PBEsol gives Cl6 Cs1 Nb1 (R-3, no. 148) (remark: doubtful: two programs disagree under PBEsol) a volume of 28.3 Å³/atom.

HSE06 gives As2 P1 Sc6 Se3 (C2/m, no. 12) (+2.4% axial strain in the [100] direction) a volume of 20.1 Å³/atom.

r2SCAN gives Hg1 W3 (Pm-3n, no. 223) a volume of 16.7 Å³/atom.

OFR2 gives Al1 Au1 Ga1 Mg4 Pt3 (P1, no. 1) a volume of 17.4 Å³/atom.

r2SCAN gives Lu1 Pd2 Si2 (I4/mmm, no. 139) a volume of 16.5 Å³/atom.

PBEsol gives Br6 Ca1 Cd1 In1 Na1 (R3, no. 146) a volume of 31.1 Å³/atom.

r2SCAN predicts that TlK4CuO2S (P4/mmm) has a volume of 26.9 Å³/atom.

PET-OMat-S (machine-learned potential) predicts that 2H delafossite YCuO2 has a volume of 15.6 Å³/atom.